Calculated properties

* Ta₂AlC (space group #194), Ca diffusion via vacancies, initial configuration Ca on Al site plus V(Al), ground-state pair has Ca shifted to the Ta site: optB86b-vdW on r²SCAN geometries (remark: not checked against measurements; the host rearranges differently round the pair and the lone vacancy) binding energy of the solute–vacancy pair (positive values mean binding) 0.04 eV
* aqueous equilibrium [ScCl(H2O)5]²⁺ + Cl⁻ ⇌ [ScCl2(H2O)5]⁺: r²SCAN-D4/SMD//B3LYP-D4 with no outer waters (remark: the same calculation in ωB97M-V/SMD missed its lab check; the method's mean absolute error on like measurements is 10.1 log units) log₁₀ K_bind (25 °C) 6.4
* ordered Sc₀.₁₂₅Al₀.₈₇₅N (space group #8), Ca replacing Al, ordered alloy, Wyckoff position 2a, coordinated by 4 N at an average distance of 1.91 Å: r²SCAN with HSE06 band edges + a polaron self-interaction correction (remark: the host's gap may be too narrow; this method missed its lab check) (0/−1) defect level above the top of the valence band 1.37 eV, (0/−1) defect level below the bottom of the conduction band 3.98 eV
* hafnium(III) nitride (space group #225), Cd replacing Hf, chemical-potential range limited by precipitation of the pure elements or by vacancies forming spontaneously, without other compounds as competing phases: RPBE on r²SCAN geometries (remark: not checked against measurements) solution energy of Cd under Hf-rich conditions, relative to bulk Cd 3.92 eV, solution energy of Cd under N-rich conditions, relative to bulk Cd 3.15 eV
* polar orthorhombic ZrO₂ (space group Pca2_1) with 3.12% of the cations replaced by Zn and 3.12% by W, fully relaxed, one Zr₃₀ZnWO₆₄ SQS, lowest unconstrained polarization switching pathway found for 32 f.u.: r²SCAN+rVV10 V‡ per cation site 34.00 Å3, theoretical electronic band gap (at the transition state) 3.42 eV
* SiHMe3 adsorbed on fluorinated anatase TiO2(101), with 5.2 terminal F and 5.2 bridging F per nm², coverage 0.86 per nm², intact: r²SCAN+rVV10 (remark: at best metastable, as a reacted form is lower in r2SCAN+rVV10) minimum non-bonding separation of adsorbate H from surface Ti 3.12 Å
* a-In–Ga–Zn–O with cation ratio In:Ga:Zn = 1:3:2, Zn atom (neighbours O at 2.02, 2.03, 2.03 and 2.17 Å; H at 1.83 Å; nearest metal Zn at 2.96 Å; 1.83 Å from the defect) at interstitial H (charge -1; as H on metal; nearest metals Zn at 1.8 Å, In at 2.0 Å, Zn at 2.6 Å, Ga at 2.8 Å and Ga at 2.9 Å): LAK on r²SCAN geometries (remark: such values missed their lab check; a learned potential made the glass; usually not the lowest form at this charge) nuclear quadrupole coupling constant C_Q of ⁶⁷Zn -7.8 MHz, quadrupole asymmetry parameter η 0.32
* a-SiO₂ (4.1 OH/nm²), reaction O-H* + O-Sn(OH)3* → (O)2Sn(OH)2* + H2O (condensation; following O-H* + SnCl4 → O-SnCl3* + HCl and then O-SnCl3* + H2O → O-SnCl2(OH)* + HCl and then O-SnCl2(OH)* + H2O → O-SnCl(OH)2* + HCl and then O-SnCl(OH)2* + H2O → O-Sn(OH)3* + HCl; the grafted Sn is bonded to one O and one OH of the surface), cell area 1.45 nm²: transition-state theory on HSE06-D3(BJ)//r²SCAN+rVV10 with a ωB97M-V cluster correction (remark: not checked against measurements; one patch of a glass that a learned potential made; the products lie above the transition state) decadic logarithm of the unimolecular rate constant in s⁻¹ for barrier crossing at 100 °C 6.9, decadic logarithm of the unimolecular rate constant in s⁻¹ for barrier crossing at 200 °C 8.0, decadic logarithm of the unimolecular rate constant in s⁻¹ for barrier crossing at 300 °C 8.8, decadic logarithm of the unimolecular rate constant in s⁻¹ for barrier crossing at 400 °C 9.3
* isolated slab with 8 metal-atom layers built from bulk ferroelectric Pca21 HfO₂ in the (011) orientation, polarization along c, +P face with 1 extra O²⁻ and −P face short of 1 O²⁻, per 37 Å² surface cell: r²SCAN on r²SCAN+rVV10 geometries (remark: not checked against measurements; includes the effect of the field from its faces' net charge; the bare film is only metastable; it may have no barrier to the lower form; only metastable) energy of the modified slab minus that of the bare slab, per pair of charges added to the faces 0.095 eV
* zincite (zinc monoxide), defect pair of an O-site vacancy and Si replacing Zn, net spin moment: 1 μB for charge +3, 0 μB for charge +2: DFT-HSE06 (remark: one charge is never the lowest (negative U); the pair isn't bound at some charges) (+3/+2) defect level above the top of the valence band 1.21 eV, (+3/+2) defect level below the bottom of the conduction band 1.33 eV
* clean Mo(100) + 1.3 F/nm², recoil ejection of F from the surface, fluorine at the very top of the slab, attached through 2 F–Mo bonds, recoiling perpendicularly outward, 0 K, 0.79 nm² cell: r²SCAN+rVV10 on r²SCAN geometries (remark: the same calculation in r2SCAN missed its lab check on differences between elements' cohesive energies) energy to remove a neutral F atom to infinity without relaxation 5.57 eV
* Fe adatom on bare TaC(100): transition-state theory on rev-vdW-DF2 with r²SCAN+rVV10's prefactor (remark: the same calculation in r2SCAN+rVV10 missed its lab check on barriers) per-path rate constant for hopping in the lowest-barrier direction at 25 °C 3.3e+07 s⁻¹, per-path rate constant for hopping in the lowest-barrier direction at 100 °C 2.7e+08 s⁻¹, per-path rate constant for hopping in the lowest-barrier direction at 250 °C 3e+09 s⁻¹, per-path rate constant for hopping in the lowest-barrier direction at 400 °C 1.1e+10 s⁻¹
* amorphous InZnO_x (In/Zn = 1/1), In atom (bonded to 5 O and 1 H; to 5 O without the defect; 2.08 Å from the defect) at an O vacancy with one H 3.4 Å away (charge -1; as H on metal; the missing O was bonded to 3 In and 1 Zn; the metals nearest to the vacant site are Zn at 1.6 Å, In at 1.9 Å, In at 1.9 Å, In at 2.8 Å and In at 3.4 Å): DFT-r2SCAN (remark: such values missed their lab check, which had only other elements; a learned potential made the glass; it may ionize in a larger cell; metals trap two of the electrons, and in HSE06 such forms are almost never as stable as charge +1) C_Q(¹¹⁵In) -147 MHz, quadrupole asymmetry parameter η 0.69
* transition structure for formation of TaH₃Cl₂ and SiH₃Cl via gas-phase ligand exchange of TaH₂Cl₃ with SiH₄, reaction path with 2S+1 = 1: ωB97X-D3(BJ) imag. freq. (abs. value) 231 1/cm, Ta–Si bond length (additional bond between the reactants) 3.17 Å, Ta-Si MBO (additional reactant–reactant bond) 0.23, Hirshfeld group charge Q of the atoms originating from the first reactant 0.02 e
* wurtzite gallium mononitride, Nb replacing Ga, charge 0, spin 1, about C3v symmetry, nucleus: Ga with 4 N at 1.94 to 1.97 Å, 3.09 Å from the atom with the most spin, mean of 3 alike: DFT-HSE06 nuclear quadrupole coupling constant (NQCC) of gallium-69 -5.94 MHz, η 0.22, Voronoi atomic spin population ρ 0.015 electrons, N_s↑ − N_s↓ in the atom's PAW sphere 0.005 electrons, PAW-sphere p spin population of the atom 0.003 electrons, d contribution to the site's PAW-sphere spin magnetisation 0.003 electrons
* bare Si(111)-(2×2) surface with adatoms, reaction PH2C(CH3)3(g) → PHC(CH3)3* + H* (dissociative adsorption; PHC(CH3)3 goes to the Si rest atom and H to the Si adatom) at an adatom and the nearest rest atom (bare Si and bare Si), 1.54 nm² supercell: RPBE//r²SCAN+rVV10 (remark: r2SCAN+rVV10 missed its lab check on barriers; the path was followed in a higher electronic state; the surface has already gained unpaired spins) forward reaction barrier from the adsorbed state 0.22 eV
* molybdenum monocarbide (space group #187), Bi replacing C, chemical-potential range limited by precipitation of the pure elements or by vacancies forming spontaneously, without other compounds as competing phases: PBEsol on r²SCAN geometries (remark: not checked against measurements) solution energy of Bi under Mo-rich conditions, relative to bulk Bi 9.39 eV, solution energy of Bi under C-rich conditions, relative to bulk Bi 9.84 eV
* Cu(CH3CH(CH2)CH3) adsorbed on Al/Cu-terminated η2-CuAl(001) (axes b < c < a): optB88-vdW//rev-vdW-DF2 (remark: the same calculation in rev-vdW-DF2 missed its lab check) formation energy with Cu(s), CH₄(g) and H₂(g) as reference states 2.14 eV
* amorphous Ga-Zn oxide (Ga:Zn = 2:1), hydroxyl's H at interstitial H (charge -1; with two electrons trapped on metals): DFT-r2SCAN (remark: such values missed their lab check, which had only other elements; a learned potential made the glass; some sites may ionize in a larger cell; some sites aren't minima in HSE06; most sites include a lasting rearrangement of the glass) mean abs(C_Q) for ²H over the 10 sites whose O is coordinated to 1 Ga + 2 Zn 0.228 MHz
* amorphous InGaO_x (In/Ga = 1/1), Ga atom (bonded to 4 O; 2.72 Å from the defect) at interstitial H (charge +1; as a hydroxyl; nearest metals In at 2.5 Å, Ga at 2.5 Å, Ga at 2.7 Å, Ga at 3.1 Å and Ga at 3.1 Å): LAK on r²SCAN geometries (remark: such values missed their lab check; a learned potential made the glass; includes a lasting rearrangement of the glass) C_Q(⁷¹Ga) 16.5 MHz
* loss of one H atom from adsorbed SiH₄ to the Si/Ti-terminated Ti₅Si₃(0001) surface, leaving SiH₃* and H*: rev-vdW-DF2 (remark: not checked against measurements; the program warned about an electronic state) reaction energy with each species adsorbed separately -1.04 eV
* gas-phase ligand exchange Ru(CH3)Cp(CO)2 + GeH4 → RuHCp(CO)2 + GeH3CH3: PBE0-D3(BJ)//ωB97X-D3(BJ) (remark: not checked against measurements) Δ_rH(298 K) -56.7 kJ/mol
* Sb at an Ti site in a-Ru₅₀Ti₅₀, unweighted average over sites: PBEsol on r²SCAN geometries (remark: not checked against measurements; a learned potential made the glass; only 1 site gave a value) site-substitution energy against elemental bulk Sb and Ti 0.50 eV
* a-In–Ga–Zn–O with cation ratio In:Ga:Zn = 3:1:2, In atom (bonded to 5 O and 1 H; to 6 O without the defect; 2.06 Å from the defect) at an O vacancy holding one H (charge -1; as H on metal; the missing O was bonded to 1 In and 2 Zn; nearest metals Zn at 1.8 Å, Zn at 2.0 Å, In at 2.1 Å, In at 3.3 Å and Ga at 3.4 Å): HSE06 on r²SCAN geometries (remark: such values missed their lab check, which had only other elements; a learned potential made the glass; it may ionize in a larger cell; metals trap two of the electrons, and in HSE06 such forms are almost never as stable as charge +1) C_Q(¹¹⁵In) -209 MHz
* diamond(111) surface, elsewhere covered by H, reaction CH3* + H* → CH4(g) (recombinative desorption) at two neighbouring top atoms (C-CH3 and C-H), cell area 0.88 nm²: r²SCAN+rVV10 (remark: its k-points omit Γ, so the gap may be too wide) pre-reaction HOMO level of the slab relative to E_vac -3.93 eV, lowest unoccupied energy level of the starting slab with respect to vacuum -0.57 eV, top of the slab's occupied states referenced to vacuum after the step once any gaseous product has left -4.00 eV
* cleavage of the Si–Si bond in the Si cluster model Si(SiH₃)(OH)₂-SiH₃ by aqueous OH⁻, associative pathway, 4 additional explicit waters, etchant concentration 1 mol/L: PBE0-D3(BJ)/SMD//B3LYP-D4 (remark: this method missed its lab check; the change with temperature is unreliable) log10 of the pseudo-first-order Eyring rate constant per bond in s⁻¹ at 80 °C and 1 mol/L etchant 3.4
* HfO₂ in the antipolar orthorhombic Pbca structure with a non-compensated O vacancy content of 3.12% (per O site), Hf₃₂O₆₂ supercell in its lowest-energy orientation, clamped to the -2% biaxially strained (001) plane of the polar phase: DFT-r2SCAN (remark: not checked against measurements) theoretical electronic band gap (counting any defect levels) 1.66 eV
* m-zirconium(IV) oxide, defect pair of Nb replacing Zr and Cl replacing O, charge +1, spin 1/2, on the O site with 3 Zr at a mean 2.09 Å, about C1 symmetry, nucleus: O with 1 Nb at 2.10 Å and 3 Zr at 2.17 to 2.27 Å, 2.1 Å from the atom with the most spin: r²SCAN on HSE06 geometries ¹⁷O quadrupole coupling constant 1.14 MHz, Voronoi atomic spin population ρ 0.025 electrons
* reaction Ti(N(CH3)2)2Cl2* → Ti(N(CH3)2)Cl2* + N(CH3)2* on Si-terminated C54-TiSi2(111) precovered with 7.3 CH3 per nm², supercell area of 1.36 nm²: optB88-vdW//rev-vdW-DF2 (remark: the same calculation in rev-vdW-DF2 missed its lab check on clean surfaces' barriers; the layer has a lower arrangement that the search missed; the surface itself rearranges; counts from the reactant's rearranged layer; the top may be too high, as its layer is in a higher form than the reactant's; may include a further rebuilding of the surface; a lower path, on which other bonds change too, may exist; it binds differently on the clean surface) ΔE_TS relative to the clean surface (gas-phase reference for both) 4.16 eV
* a-In–Ga–Zn–O with cation ratio In:Ga:Zn = 1:2:1, Ga atom (with a share of the trapped electrons; neighbours O at 1.83, 1.83 and 1.96 Å; nearest metal In at 2.63 Å; 1.67 Å from the defect) at an O vacancy with one H 3.9 Å away (charge -1; as H on metal; the missing O was bonded to 1 In and 2 Ga; the metals nearest to the vacant site are In at 1.4 Å, Ga at 1.7 Å, Zn at 2.2 Å, Ga at 2.8 Å and Zn at 3.6 Å): HSE06 on r²SCAN geometries (remark: such values missed their lab check; a learned potential made the glass; metals trap two of the electrons, and in HSE06 such forms are almost never as stable as charge +1) C_Q(⁷¹Ga) 21.2 MHz, quadrupole asymmetry parameter η 0.54
* the reaction N2H4* → NH2NH* + H* on Ir(111) precovered with 1.9 (EtCp) per nm², 1.61 nm² cell: optB88-vdW//rev-vdW-DF2 (remark: not checked against measurements) reaction energy with each species adsorbed separately 0.00 eV
* an O vacancy near the interface of amorphous La2O3 on amorphous HfO2, 3.5 Å into the amorphous La2O3 from interface 1, at a site bonded to 4 La: DFT-HSE06 (remark: one site in one model; the glass itself may hold the carrier; a lower electronic state wasn't relaxed; includes a wider rearrangement of the stack; not converged with the cell's size; this method missed its lab check) trap energy E_T − E_V for the 0/-2 transition, with respect to the a-La₂O₃ valence band 4.46 eV, E_CBM(a-La₂O₃) − ε(0/-2) 0.27 eV, trap energy E_T − E_V for the 0/-2 transition, with respect to the a-HfO₂ valence band 5.16 eV, E_CBM(a-HfO₂) − ε(0/-2) 0.40 eV